Relaxed structures from a DFT study of these cases:
- N on O's site with added H near the interface of amorphous HfO2 on amorphous In2O3
- N on O's site near the interface of amorphous HfO2 on amorphous In2O3

They can include metastable forms and reference structures, such as a clean host or a free molecule. Learned potentials proposed many of the starting structures, and made any amorphous part.

A periodic cell (HHf40In52NO157, charge +3, net moment 1 μB), relaxed in HSE06:
251
Lattice="11 0 0 0 11 0 0 0 26.2338" pbc="T T T"
O 10.856 9.505 0.027
Hf 7.709 8.15 0.228
Hf 5.634 5.457 0.332
O 9.512 7.18 0.292
O 5.789 9.471 0.307
O 10.985 4.541 0.388
In 1.811 5.649 0.457
O 3.919 6.403 0.505
In 9.797 0.239 0.642
O 1.019 0.82 0.613
O 7.692 0.901 0.754
O 2.678 3.65 0.997
O 2.732 9.637 1.154
In 4.261 8.259 1.337
In 5.689 0.336 1.416
In 0.715 2.885 1.435
O 3.737 1.25 1.611
O 6.528 7.123 1.615
O 8.634 9.367 1.68
In 10.723 8.279 1.873
O 9.874 1.953 1.955
In 7.897 2.817 2.027
O 1.462 7.096 2.041
O 5.559 4.586 2.116
In 2.081 0.117 2.477
O 6.067 2.001 2.669
In 4.176 3.044 2.666
O 0.881 4.606 2.923
O 0.208 10.076 3.087
O 8.175 4.628 3.172
O 1.281 1.863 3.348
O 4.273 7.455 3.348
In 7.481 9.209 3.341
O 5.613 10.174 3.281
In 6.335 6.003 3.44
In 10.104 5.325 3.601
In 2.362 6.349 3.712
O 9.999 7.416 3.722
In 10.232 1.402 3.999
O 8.205 1.922 4.086
O 3.439 4.459 4.113
O 7.119 7.588 4.471
O 2.646 10.478 4.545
In 6.3 0.908 4.584
O 4.279 1.963 4.643
In 1.553 3.519 4.63
In 4.223 8.99 4.825
O 10.375 3.349 4.961
In 0.752 9.46 5.013
O 7.864 10.388 4.989
In 8.08 3.67 5.242
O 2.235 7.944 5.203
O 6.294 5.038 5.388
O 1.228 5.504 5.506
In 8.881 7.464 5.601
O 9.172 5.451 5.65
O 10.652 0.367 5.758
In 4.749 3.657 5.771
In 3.167 0.82 6.11
O 6.627 2.411 6.201
O 5.073 10.681 6.202
O 1.787 2.509 6.46
O 10.338 8.77 6.478
O 4.614 7.895 6.644
In 8.965 10.415 6.696
In 10.719 4.65 6.817
In 2.506 6.627 6.876
O 4.027 5.156 7.077
In 5.904 6.27 7.172
O 7.581 7.787 7.214
O 4.168 2.272 7.473
In 0.277 1.448 7.553
O 1.831 10.84 7.624
In 5.954 1.301 7.842
O 9.81 2.958 7.751
In 5.7 9.285 7.866
O 7.393 10.746 8.071
O 1.35 4.966 8.152
In 2.807 3.572 8.329
O 9.664 5.746 8.414
O 1.589 7.604 8.42
O 10.059 10.87 8.548
O 7.047 5.052 8.645
In 0.47 9.285 8.58
O 4.685 10.833 9.038
In 8.124 7.022 9.11
O 5.976 7.646 9.163
O 1.492 2.068 9.314
In 8.97 3.928 9.404
In 0.406 6.246 9.542
In 2.699 0.296 9.574
O 6.466 2.103 9.707
O 4.012 4.453 9.775
O 10.024 8.074 9.766
In 8.49 0.092 9.991
In 5.949 4.09 10.141
O 1.513 9.826 10.398
O 9.361 1.954 10.595
O 10.618 4.585 10.621
O 6.771 10.023 10.764
In 5.479 0.663 10.952
In 0.413 2.701 10.996
O 7.738 4.198 11.237
In 5.915 8.136 11.205
O 7.82 7.1 11.292
O 3.533 1.085 11.356
In 3.356 5.536 11.392
O 1.405 6.617 11.431
O 3.965 7.486 11.392
O 2.07 3.916 11.813
In 9.596 8.271 11.766
In 2.158 8.557 11.885
O 9.056 10.297 11.976
In 8.292 2.496 12.388
O 6.755 1.127 12.501
N 5.152 4.532 12.489
O 0.764 1.593 12.759
In 0.499 5.255 12.806
In 8.279 5.4 12.915
In 2.863 2.292 12.974
O 4.738 3.383 13.047
O 9.965 3.876 13.091
O 0.233 8.971 13.066
O 9.816 6.766 13.185
O 5.993 8.697 13.257
In 7.302 10.317 13.392
In 10.452 10.906 13.429
O 3.154 9.2 13.556
H 6.742 7.25 13.867
O 9.222 1.566 14.017
O 7.331 3.755 14.144
O 1.525 3.944 14.332
O 4.151 6.168 14.284
O 7.034 6.41 14.3
O 1 6.476 14.51
O 3.622 1.162 14.573
Hf 0.056 2.657 14.684
Hf 5.426 4.541 14.71
Hf 4.483 8.221 14.809
O 8.952 9.407 14.751
Hf 10.613 7.889 14.893
In 2.276 10.557 14.873
O 0.493 0.567 15.132
O 6.972 0.448 15.189
Hf 2.511 5.565 15.53
Hf 7.944 2.359 15.627
O 9.662 3.696 15.722
O 1.127 8.9 15.664
O 3.703 3.965 15.807
O 6.174 8.439 15.844
O 3.904 9.882 16.046
O 9.366 6.581 16.144
Hf 4.966 0.768 16.182
O 5.955 2.708 16.215
O 3.304 7.327 16.326
O 5.961 5.477 16.481
Hf 7.346 7.03 16.468
O 9.173 1.079 16.612
O 0.91 2.483 16.592
Hf 8.235 10.293 16.609
O 10.205 9.866 17.238
Hf 9.409 4.813 17.332
O 1.797 5.125 17.343
Hf 2.215 8.63 17.398
Hf 0.098 0.795 17.489
O 8.027 3.341 17.533
O 6.271 10.784 17.45
O 3.744 1.318 17.63
Hf 2.567 3.165 17.651
O 8.039 8.493 17.698
O 1.707 10.563 17.77
Hf 6.249 4.15 17.944
O 0.649 7.559 18.111
O 7.692 5.773 18.211
O 4.394 3.665 18.483
O 10.649 4.521 18.778
Hf 10.005 8.713 18.919
O 8.398 10.53 18.88
O 1.524 1.739 18.951
O 10.108 1.617 19.103
Hf 6.544 9.779 19.143
O 3.176 9.111 19.165
O 5.881 7.912 19.32
Hf 2.965 0.233 19.378
Hf 1.23 5.892 19.372
O 2.14 3.954 19.61
O 3.149 6.353 19.578
O 9.011 7.323 19.948
O 4.967 10.774 19.934
O 6.164 4.554 20.032
Hf 0.254 2.993 20.158
Hf 7.149 6.486 20.252
O 10.522 10.021 20.305
Hf 8.923 0.69 20.483
Hf 4.121 3.757 20.49
Hf 4.034 7.766 20.491
O 7.205 1.872 20.648
O 0.46 7.534 20.591
O 3.728 1.789 20.725
O 7.157 10.298 21.101
O 0.309 4.984 21.157
O 1.968 10.81 21.198
O 8.452 5.196 21.277
O 9.592 2.554 21.383
O 5.476 6.755 21.479
Hf 5.628 0.853 21.567
Hf 0.866 9.167 21.761
Hf 7.462 3.567 21.86
Hf 9.9 6.6 21.851
O 1.117 2.529 21.982
O 3.204 4.746 21.965
O 2.78 8.143 22.015
O 5.378 2.938 22.144
O 7.797 7.622 22.057
O 9.291 0.181 22.419
O 10.015 8.577 22.655
O 4.253 0.015 22.755
Hf 2.456 1.117 22.834
Hf 8.034 9.606 22.911
Hf 1.324 4.493 22.994
O 0.709 6.533 23.135
O 6.449 4.869 23.172
Hf 10.215 1.831 23.321
Hf 6.413 6.884 23.39
O 6.768 0.39 23.555
O 8.195 2.849 23.557
Hf 4.437 4.424 23.604
O 6.138 8.909 23.647
O 0.795 0.64 23.801
O 3.007 2.851 23.82
O 1.158 9.084 23.837
O 9.31 6.293 23.924
O 4.508 6.477 23.912
O 10.768 3.701 23.981
Hf 2.6 7.354 23.984
O 2.483 5.255 24.5
Hf 4.997 10.351 24.552
Hf 10.465 7.909 24.695
O 8.567 9.03 24.816
O 3.103 0.458 24.892
O 3.51 8.942 24.94
O 9.345 1.186 25.063
Hf 7.406 1.801 25.116
In 9.407 4.737 25.318
O 6.874 6.595 25.389
O 4.991 3.888 25.488
O 5.46 1.142 25.625
O 1.266 7.379 25.593
Hf 1.767 10.108 25.594
In 3.542 2.261 25.878
O 7.81 3.658 26.228

A periodic cell (HHf40In52NO157, charge +3, net moment 1 μB), relaxed in HSE06:
251
Lattice="11 0 0 0 11 0 0 0 26.2338" pbc="T T T"
O 7.78 3.656 0
O 10.852 9.489 0.01
Hf 7.721 8.112 0.246
O 9.529 7.174 0.303
O 5.771 9.437 0.325
O 10.977 4.485 0.35
Hf 5.697 5.404 0.354
In 1.815 5.579 0.424
O 3.954 6.331 0.459
O 0.978 0.827 0.609
In 9.771 0.218 0.664
O 7.673 0.892 0.749
O 2.656 3.612 1.013
O 2.676 9.657 1.124
In 4.148 8.231 1.187
In 5.676 0.313 1.428
In 0.662 2.864 1.467
O 3.724 1.236 1.621
O 6.608 7.03 1.583
O 8.646 9.382 1.673
In 10.769 8.258 1.862
O 9.821 1.916 2.016
In 7.869 2.846 2.049
O 1.521 7.071 1.987
O 5.542 4.593 2.168
In 2.053 0.132 2.47
O 6.042 1.995 2.65
In 4.153 3.059 2.677
O 0.827 4.583 2.91
O 0.286 9.999 3.087
O 8.148 4.691 3.191
O 4.306 7.472 3.243
O 1.209 1.841 3.38
In 7.566 9.314 3.389
O 5.655 10.216 3.354
In 6.271 6.123 3.454
In 10.094 5.341 3.664
In 2.373 6.364 3.683
O 10.063 7.426 3.737
In 10.136 1.442 4.101
O 8.134 2.042 4.126
O 3.355 4.518 4.126
O 7.219 7.66 4.477
In 6.297 1.01 4.619
O 4.228 2.079 4.647
In 1.49 3.521 4.636
O 2.724 10.5 4.575
In 4.276 9.008 4.709
O 10.301 3.406 4.999
In 0.847 9.507 5.032
O 8.001 10.516 4.986
In 7.947 3.836 5.22
O 2.327 7.905 5.203
O 6.151 5.225 5.4
O 1.035 5.527 5.473
In 8.977 7.553 5.613
O 9.082 5.528 5.745
O 10.671 0.371 5.799
In 4.635 3.792 5.798
In 3.189 0.909 6.141
O 6.533 2.643 6.181
O 5.191 0.011 6.258
O 1.749 2.505 6.437
O 4.921 8.177 6.504
O 10.584 8.738 6.519
In 9.01 10.343 6.778
In 10.61 4.611 6.858
In 2.231 6.579 6.859
O 3.885 5.318 7.097
In 5.695 6.395 7.218
O 7.979 8.381 7.309
O 4.116 2.496 7.545
In 0.317 1.463 7.608
O 1.898 10.863 7.657
In 5.956 1.542 7.838
In 5.908 9.552 7.758
O 9.818 2.947 7.869
O 7.488 0.087 8.083
O 1.27 4.968 8.157
O 9.629 5.747 8.505
In 2.81 3.704 8.588
O 6.914 5.336 8.599
O 1.703 7.588 8.567
In 0.536 9.271 8.6
O 10.148 10.853 8.59
In 8.148 7.144 9.046
O 6 7.873 9.035
O 4.759 10.987 9.01
O 1.518 2.102 9.396
In 9.056 3.957 9.543
In 2.752 0.318 9.592
In 0.434 6.257 9.638
O 6.41 2.403 9.692
O 3.962 4.874 9.905
O 10.102 8.03 9.877
In 8.605 0.216 9.989
H 3.738 7.425 10.136
In 5.92 4.356 10.166
O 1.554 9.831 10.415
O 9.379 2.065 10.66
O 10.709 4.656 10.724
O 6.86 10.205 10.688
In 5.583 0.854 10.881
O 3.92 7.567 11.077
In 5.907 8.406 11.066
In 0.451 2.73 11.177
O 7.77 4.41 11.271
O 7.679 7.256 11.257
O 3.632 0.93 11.395
O 1.435 6.568 11.657
O 2.264 3.681 11.765
In 3.314 5.468 11.841
In 9.529 8.288 11.847
O 9.123 10.338 11.916
In 2.003 8.584 11.963
O 6.847 1.276 12.448
In 8.33 2.709 12.483
N 5.322 4.429 12.501
O 0.888 1.42 12.826
In 2.989 2.154 12.943
In 7.7 5.782 12.935
O 10.218 3.594 12.994
In 0.191 5.391 12.974
O 4.888 3.295 13.076
O 5.866 8.949 13.076
O 0.183 8.911 13.156
O 9.524 6.737 13.254
In 7.308 10.436 13.294
O 3.191 9.041 13.533
In 10.435 10.883 13.465
O 3.837 6.024 13.912
O 9.233 1.542 14.046
O 7.399 3.826 14.227
O 1.479 4.019 14.28
O 6.428 6.396 14.461
O 3.654 1.092 14.578
Hf 0.138 2.587 14.643
O 8.899 9.47 14.566
Hf 4.692 8.137 14.668
Hf 5.421 4.482 14.776
O 0.698 6.443 14.77
In 2.339 10.468 14.823
O 6.942 0.428 15.159
O 0.525 0.479 15.195
Hf 10.506 8.053 15.152
Hf 2.407 5.542 15.466
Hf 8.003 2.268 15.652
O 9.731 3.603 15.718
O 6.369 8.619 15.738
O 1.263 8.863 15.654
O 3.649 3.947 15.808
O 3.992 9.791 15.984
O 9.143 6.54 16.142
Hf 4.988 0.691 16.183
O 5.969 2.673 16.195
O 3.449 7.23 16.176
Hf 7.179 6.95 16.488
Hf 8.108 10.11 16.506
O 9.176 0.866 16.61
O 0.972 2.439 16.581
O 5.811 5.396 16.627
O 10.027 9.268 16.876
Hf 9.395 4.775 17.287
O 1.819 5.09 17.334
Hf 2.336 8.525 17.34
Hf 0.151 0.799 17.433
O 8.07 3.261 17.519
O 6.303 10.803 17.492
O 3.7 1.198 17.596
Hf 2.611 3.157 17.63
O 7.807 8.409 17.765
O 1.546 10.399 17.851
Hf 6.277 4.035 17.989
O 0.721 7.496 18.05
O 7.668 5.671 18.234
O 4.434 3.495 18.509
O 10.65 4.489 18.732
O 8.541 10.379 18.808
O 1.539 1.697 18.92
Hf 10.002 8.634 18.87
O 10.12 1.58 19.053
O 3.24 9.075 19.106
Hf 6.605 9.708 19.132
Hf 1.242 5.85 19.331
Hf 2.964 0.17 19.365
O 5.858 7.874 19.351
O 3.157 6.344 19.522
O 2.164 3.917 19.593
O 9.032 7.262 19.909
O 4.986 10.71 19.935
Hf 0.262 2.953 20.126
O 6.159 4.481 20.06
Hf 7.148 6.427 20.238
O 10.543 9.954 20.264
Hf 8.969 0.614 20.443
Hf 4.131 3.672 20.505
O 0.463 7.483 20.547
Hf 4.042 7.728 20.481
O 7.23 1.808 20.624
O 3.716 1.71 20.744
O 0.308 4.928 21.129
O 7.224 10.253 21.054
O 1.968 10.752 21.188
O 8.454 5.143 21.269
O 9.614 2.482 21.358
Hf 5.649 0.788 21.549
O 5.472 6.687 21.462
Hf 0.864 9.11 21.732
Hf 7.462 3.511 21.848
Hf 9.914 6.543 21.832
O 1.132 2.478 21.951
O 3.217 4.698 21.951
O 7.8 7.57 22.032
O 2.777 8.111 22.002
O 5.39 2.865 22.139
O 9.323 0.123 22.392
O 10.019 8.52 22.633
O 4.265 10.964 22.749
Hf 2.477 1.078 22.81
Hf 8.053 9.554 22.898
Hf 1.336 4.443 22.963
O 0.73 6.487 23.088
O 6.444 4.823 23.165
Hf 10.222 1.777 23.309
Hf 6.402 6.848 23.37
O 6.785 0.346 23.54
O 8.21 2.82 23.555
Hf 4.436 4.394 23.612
O 6.135 8.878 23.612
O 0.816 0.605 23.81
O 3.01 2.815 23.805
O 1.153 9.044 23.827
O 10.778 3.651 23.946
O 9.333 6.247 23.916
O 4.494 6.451 23.875
Hf 2.589 7.316 23.969
O 2.486 5.211 24.48
Hf 5.001 10.314 24.546
Hf 10.461 7.872 24.692
O 8.564 8.98 24.797
O 3.118 0.437 24.877
O 3.499 8.902 24.968
O 9.341 1.149 25.059
Hf 7.399 1.764 25.112
In 9.406 4.669 25.277
O 6.87 6.581 25.364
O 4.992 3.849 25.494
O 5.459 1.097 25.616
O 1.249 7.304 25.571
Hf 1.729 10.131 25.551
In 3.536 2.237 25.882

A periodic cell (HHf40In52NO157, charge +1, net moment 1 μB), relaxed in HSE06:
251
Lattice="11 0 0 0 11 0 0 0 26.2338" pbc="T T T"
O 10.884 9.521 0.037
Hf 7.713 8.151 0.247
Hf 5.505 5.573 0.314
O 9.511 7.202 0.315
O 5.793 9.502 0.283
O 10.96 4.567 0.444
O 3.808 6.516 0.526
In 9.82 0.249 0.626
O 1.055 0.88 0.56
O 7.734 0.868 0.732
In 1.746 5.716 0.678
O 2.701 3.71 0.991
O 2.75 9.754 1.109
In 5.723 0.395 1.385
In 0.762 2.903 1.39
In 4.239 8.354 1.389
O 3.784 1.334 1.597
O 6.454 7.197 1.616
O 8.649 9.365 1.701
O 9.909 1.977 1.892
In 10.72 8.387 1.926
In 7.955 2.88 2.018
O 5.544 4.679 2.088
O 1.498 7.317 2.103
In 2.119 0.208 2.453
O 6.116 2.082 2.606
In 4.195 3.137 2.687
O 1.038 4.835 2.901
O 8.272 4.736 3.013
O 0.215 10.226 3.106
O 5.633 10.27 3.237
O 1.365 2.009 3.283
In 6.554 5.965 3.401
O 4.191 7.64 3.372
In 7.461 9.274 3.353
In 10.161 5.356 3.578
O 10.076 7.455 3.74
In 2.35 6.528 3.812
In 10.295 1.468 3.917
O 8.265 2.046 4.075
O 3.485 4.593 4.176
O 7.217 7.607 4.432
In 6.341 1.04 4.539
O 2.682 10.636 4.503
O 4.354 2.108 4.625
O 10.446 3.466 4.733
In 1.582 3.662 4.652
In 4.218 9.14 4.833
O 7.89 10.503 4.943
In 0.825 9.671 5.074
O 2.237 8.102 5.326
O 6.408 5.104 5.378
In 8.325 3.634 5.473
O 1.301 5.627 5.609
In 9.004 7.55 5.589
O 10.697 0.514 5.698
O 9.255 5.52 5.668
In 4.791 3.836 5.793
In 3.22 0.964 6.109
O 5.107 10.801 6.112
O 6.702 2.494 6.166
O 1.809 2.607 6.444
O 10.394 8.93 6.476
O 4.662 8.038 6.602
In 8.988 10.569 6.654
In 10.774 4.988 7.017
In 2.625 6.763 7.001
In 6.055 6.463 7.055
O 7.667 7.921 7.121
O 4.22 5.324 7.261
O 4.23 2.457 7.391
O 9.668 3.167 7.443
In 0.323 1.594 7.53
O 1.907 10.935 7.554
In 6.022 1.467 7.796
In 5.746 9.462 7.804
O 7.411 10.855 8.037
O 1.567 5.048 8.188
O 10.111 6.511 8.331
O 10.111 0.111 8.387
In 2.904 3.566 8.526
O 7.29 5.22 8.588
O 1.767 7.735 8.636
In 0.319 9.249 8.564
O 4.723 0.087 8.906
O 6.036 7.786 9.018
In 8.258 7.215 9.058
In 8.656 3.551 9.314
O 1.471 2.142 9.37
O 6.654 2.496 9.513
In 2.653 0.279 9.555
In 0.653 6.066 9.748
O 9.522 8.878 9.716
H 3.224 8.22 9.788
In 8.662 10.863 10.01
O 10.364 4.401 10.071
In 5.936 4.574 10.063
O 4.026 3.843 10.217
O 1.163 10.094 10.37
O 9.263 1.88 10.636
O 3.585 8.565 10.626
In 5.598 0.949 10.739
O 6.708 10.161 10.765
In 5.718 8.246 11.044
In 0.296 2.858 11.089
O 7.866 7.332 11.204
O 3.633 0.885 11.314
N 5.214 6.164 11.342
O 7.6 4.357 11.405
O 1.61 4.82 11.485
O 0.495 7.231 11.453
In 9.667 8.314 11.819
In 1.864 8.816 11.843
In 3.561 5.089 12.022
O 8.964 10.303 12.112
In 8.243 2.672 12.446
O 6.654 1.317 12.451
O 1.069 1.756 12.743
In 7.703 5.938 12.767
O 10.187 3.727 12.871
In 3.136 1.994 12.953
In 0.225 5.539 12.981
O 4.443 3.544 13.144
O 5.762 8.791 13.095
In 7.059 10.388 13.15
O 0.191 9.075 13.316
O 9.509 6.817 13.387
O 3.061 8.93 13.514
In 10.152 10.805 13.742
O 9.254 1.629 14.013
O 3.904 6.01 14.095
O 1.512 4.089 14.236
O 7.219 3.498 14.258
O 6.529 6.061 14.435
Hf 0.165 2.67 14.543
O 3.686 0.889 14.579
Hf 4.545 8.014 14.635
O 8.819 9.344 14.686
Hf 5.378 4.256 14.825
O 0.755 6.47 14.797
In 2.239 10.359 14.78
O 6.921 0.331 15.129
O 0.546 0.559 15.117
Hf 10.445 7.981 15.202
Hf 2.413 5.504 15.53
Hf 7.96 2.184 15.652
O 9.703 3.581 15.696
O 6.208 8.418 15.687
O 1.175 8.873 15.764
O 3.585 3.842 15.918
O 3.852 9.711 16.069
Hf 4.931 0.578 16.212
O 9.137 6.465 16.199
O 5.9 2.562 16.276
O 3.374 7.184 16.278
Hf 7.119 6.833 16.433
Hf 8.072 10.011 16.521
O 9.194 0.747 16.568
O 0.961 2.463 16.558
O 5.74 5.307 16.66
O 9.951 9.12 16.95
Hf 9.374 4.713 17.293
Hf 0.145 0.832 17.41
O 1.79 5.056 17.396
Hf 2.348 8.552 17.363
O 8.042 3.192 17.51
O 6.277 10.724 17.483
O 3.649 1.131 17.617
Hf 2.597 3.125 17.653
O 7.614 8.339 17.726
O 1.45 10.388 17.948
Hf 6.256 3.968 18.019
O 0.753 7.468 18.113
O 7.633 5.605 18.248
O 4.423 3.414 18.562
O 10.629 4.461 18.762
O 8.53 10.291 18.827
O 1.513 1.692 18.938
Hf 10.094 8.603 18.939
O 10.094 1.565 19.026
Hf 6.586 9.657 19.138
O 3.205 9.051 19.193
Hf 2.933 0.149 19.401
Hf 1.245 5.824 19.351
O 5.819 7.854 19.462
O 2.152 3.893 19.639
O 3.166 6.285 19.598
O 9.032 7.239 19.894
O 4.983 10.732 19.914
Hf 0.248 2.944 20.131
O 6.139 4.468 20.085
Hf 7.14 6.405 20.235
O 10.543 9.961 20.33
Hf 8.966 0.576 20.427
Hf 4.109 3.659 20.534
O 7.23 1.794 20.606
O 0.452 7.496 20.587
Hf 4.024 7.679 20.557
O 3.671 1.695 20.798
O 7.211 10.238 21.059
O 0.299 4.934 21.155
O 1.964 10.733 21.233
O 9.617 2.463 21.334
O 8.442 5.138 21.288
Hf 5.654 0.768 21.542
O 5.471 6.636 21.543
Hf 7.454 3.492 21.839
Hf 0.869 9.105 21.797
Hf 9.903 6.545 21.851
O 1.113 2.478 21.985
O 3.218 4.714 21.973
O 7.81 7.574 22.02
O 5.392 2.847 22.139
O 2.766 8.064 22.083
O 9.317 0.125 22.386
O 10.012 8.522 22.666
O 4.277 10.936 22.738
Hf 2.513 1.087 22.813
Hf 8.047 9.56 22.902
Hf 1.336 4.461 22.994
O 0.68 6.478 23.147
O 6.469 4.786 23.2
Hf 10.254 1.775 23.276
Hf 6.479 6.809 23.402
O 6.794 0.313 23.519
O 8.238 2.767 23.503
Hf 4.442 4.412 23.623
O 6.154 8.841 23.636
O 0.847 0.579 23.8
O 3.026 2.83 23.815
O 9.265 6.26 23.927
O 1.139 9.018 23.881
O 10.788 3.643 23.995
O 4.574 6.441 24.035
Hf 2.604 7.302 24.064
O 2.512 5.224 24.464
Hf 5.028 10.312 24.551
Hf 10.456 7.871 24.724
O 8.568 9.007 24.816
O 3.163 0.472 24.869
O 3.496 8.944 24.94
O 9.387 1.109 25.011
Hf 7.46 1.758 25.096
In 9.432 4.694 25.302
O 6.898 6.571 25.427
O 4.984 3.92 25.523
Hf 1.77 10.171 25.545
O 5.504 1.148 25.578
O 1.222 7.276 25.614
In 3.573 2.283 25.88
O 7.902 3.554 26.171

A periodic cell (HHf40In52NO157), relaxed in HSE06:
251
Lattice="11 0 0 0 11 0 0 0 26.2338" pbc="T T T"
O 10.871 9.517 0.025
Hf 7.716 8.133 0.244
Hf 5.549 5.54 0.341
O 9.514 7.186 0.298
O 5.774 9.481 0.289
O 10.977 4.564 0.423
O 3.847 6.479 0.519
In 9.816 0.247 0.629
O 1.041 0.881 0.558
In 1.773 5.701 0.617
O 7.728 0.857 0.729
O 2.707 3.696 0.99
O 2.727 9.751 1.089
In 5.722 0.376 1.391
In 0.757 2.911 1.406
In 4.198 8.338 1.354
O 3.784 1.319 1.601
O 6.499 7.149 1.61
O 8.652 9.356 1.689
O 9.898 1.975 1.899
In 10.741 8.367 1.909
In 7.949 2.891 2.032
O 5.573 4.649 2.113
O 1.523 7.286 2.068
In 2.107 0.203 2.443
O 6.122 2.06 2.605
In 4.202 3.121 2.692
O 1.039 4.809 2.893
O 8.31 4.768 2.94
O 0.228 10.198 3.088
O 1.359 1.999 3.282
O 4.195 7.647 3.338
O 5.654 10.267 3.25
In 6.601 5.952 3.41
In 7.486 9.281 3.357
In 10.175 5.345 3.592
O 10.101 7.448 3.728
In 2.362 6.515 3.791
In 10.284 1.481 3.928
O 8.261 2.09 4.094
O 3.495 4.587 4.167
O 7.244 7.61 4.428
O 2.694 10.637 4.492
In 6.356 1.042 4.551
O 4.369 2.108 4.627
O 10.454 3.462 4.745
In 1.59 3.66 4.653
In 4.234 9.138 4.81
O 7.929 10.524 4.932
In 0.838 9.671 5.063
O 2.252 8.098 5.296
O 6.445 5.093 5.38
In 8.354 3.623 5.558
O 1.307 5.629 5.592
In 9.031 7.551 5.582
O 10.706 0.509 5.686
O 9.281 5.523 5.675
In 4.814 3.834 5.791
In 3.234 0.959 6.108
O 5.121 10.797 6.108
O 6.706 2.485 6.183
O 1.82 2.595 6.425
O 10.418 8.927 6.466
O 4.681 8.028 6.565
In 9.004 10.553 6.667
In 10.802 5.002 7.043
In 2.653 6.77 6.978
In 6.077 6.461 7.076
O 7.696 7.944 7.113
O 4.239 5.321 7.231
O 4.235 2.447 7.394
O 9.667 3.183 7.441
In 0.341 1.604 7.521
O 1.917 10.931 7.546
In 6.033 1.472 7.821
In 5.745 9.456 7.803
O 7.42 10.847 8.046
O 1.621 5.069 8.163
O 10.135 0.131 8.373
O 10.166 6.516 8.352
In 2.961 3.6 8.547
O 7.324 5.233 8.549
O 1.807 7.748 8.613
In 0.363 9.265 8.568
O 4.726 0.066 8.906
In 8.306 7.234 9.031
O 6.009 7.772 8.986
O 1.518 2.153 9.355
In 8.699 3.569 9.361
In 2.676 0.319 9.544
O 6.666 2.478 9.529
O 9.564 8.918 9.684
In 0.738 6.065 9.764
H 3.177 8.067 9.845
O 10.505 4.349 9.998
In 8.662 10.855 10.005
In 6.009 4.647 10.105
O 4.081 3.936 10.207
O 1.25 10.081 10.37
O 9.31 1.851 10.629
In 5.622 0.93 10.741
O 3.536 8.233 10.739
O 6.673 10.101 10.791
In 0.326 2.818 11.09
O 7.926 7.365 11.113
In 5.705 8.114 11.056
O 3.656 0.932 11.305
O 7.802 4.33 11.289
O 0.458 7.248 11.438
O 1.715 4.925 11.533
N 5.551 6.062 11.615
In 9.651 8.302 11.815
In 1.855 8.794 11.877
In 3.703 5.223 12.003
O 8.964 10.302 12.097
O 6.686 1.299 12.441
In 8.259 2.679 12.432
O 1.098 1.747 12.75
In 7.488 5.983 12.673
O 10.24 3.7 12.841
In 3.155 2.046 12.949
In 0.194 5.55 12.956
In 7.046 10.357 13.124
O 4.416 3.598 13.194
O 5.761 8.754 13.151
O 0.166 9.078 13.322
O 9.439 6.803 13.373
O 3.052 8.961 13.541
In 10.122 10.809 13.74
O 9.245 1.641 14.005
O 7.173 3.482 14.214
O 3.968 6.057 14.2
O 1.494 4.101 14.277
Hf 0.162 2.679 14.538
O 3.656 0.921 14.587
O 6.669 6.028 14.597
Hf 4.528 8.08 14.712
O 8.765 9.355 14.664
Hf 5.375 4.318 14.844
O 0.753 6.5 14.753
In 2.216 10.384 14.799
O 6.881 0.351 15.124
O 0.514 0.564 15.12
Hf 10.418 7.98 15.162
Hf 2.401 5.527 15.531
Hf 7.932 2.214 15.622
O 9.687 3.607 15.667
O 6.206 8.431 15.807
O 1.152 8.867 15.753
O 3.566 3.873 15.951
O 3.846 9.737 16.061
Hf 4.909 0.612 16.202
O 5.884 2.589 16.287
O 9.183 6.507 16.264
O 3.324 7.219 16.331
Hf 7.122 6.818 16.469
Hf 8.035 10.045 16.496
O 9.147 0.783 16.55
O 0.925 2.461 16.575
O 5.69 5.335 16.736
O 9.97 9.266 16.895
Hf 9.384 4.716 17.284
Hf 0.102 0.819 17.394
O 1.731 5.077 17.39
Hf 2.256 8.547 17.389
O 8.031 3.215 17.484
O 6.232 10.708 17.476
O 3.639 1.158 17.623
Hf 2.566 3.151 17.65
O 7.77 8.357 17.785
O 1.473 10.431 17.903
Hf 6.237 3.965 18.027
O 0.649 7.496 18.136
O 7.637 5.596 18.262
O 4.396 3.419 18.577
O 10.602 4.451 18.784
Hf 9.905 8.612 18.832
O 8.468 10.372 18.809
O 1.491 1.7 18.947
O 10.075 1.562 19.03
Hf 6.555 9.673 19.135
O 3.164 9.069 19.197
Hf 2.908 0.167 19.382
Hf 1.194 5.837 19.368
O 5.813 7.848 19.403
O 2.127 3.91 19.646
O 3.118 6.31 19.574
O 9.026 7.196 19.918
O 4.959 10.731 19.921
Hf 0.232 2.937 20.134
O 6.119 4.46 20.099
Hf 7.126 6.397 20.229
O 10.477 9.903 20.262
Hf 8.947 0.583 20.427
Hf 4.082 3.655 20.54
Hf 4.002 7.692 20.524
O 7.206 1.792 20.611
O 0.467 7.431 20.643
O 3.648 1.694 20.808
O 7.189 10.232 21.06
O 0.271 4.907 21.181
O 1.911 10.748 21.218
O 9.597 2.454 21.34
O 8.415 5.128 21.299
O 5.455 6.658 21.513
Hf 5.634 0.764 21.55
Hf 0.828 9.094 21.745
Hf 7.425 3.489 21.845
Hf 9.89 6.525 21.849
O 1.092 2.469 21.995
O 3.195 4.717 21.982
O 7.787 7.574 22.022
O 2.756 8.076 22.056
O 5.367 2.838 22.154
O 9.322 0.105 22.379
O 9.996 8.507 22.652
O 4.255 10.924 22.737
Hf 2.488 1.075 22.809
Hf 8.038 9.548 22.896
Hf 1.319 4.445 23.01
O 6.436 4.79 23.194
O 0.667 6.459 23.177
Hf 10.236 1.769 23.279
Hf 6.441 6.816 23.385
O 6.777 0.314 23.516
O 8.215 2.762 23.506
Hf 4.419 4.409 23.634
O 6.14 8.845 23.636
O 0.832 0.585 23.822
O 2.999 2.827 23.818
O 1.123 9.024 23.843
O 9.258 6.251 23.927
O 10.766 3.632 24.003
O 4.533 6.45 23.981
Hf 2.586 7.308 24.025
O 2.494 5.222 24.49
Hf 5.013 10.307 24.55
Hf 10.453 7.862 24.706
O 8.562 8.996 24.807
O 3.152 0.466 24.866
O 3.48 8.938 24.926
O 9.368 1.103 25.011
Hf 7.445 1.754 25.101
In 9.424 4.699 25.313
O 6.876 6.572 25.405
O 4.982 3.91 25.524
Hf 1.747 10.163 25.522
O 5.493 1.135 25.584
O 1.233 7.31 25.607
In 3.563 2.269 25.883
O 7.882 3.561 26.174
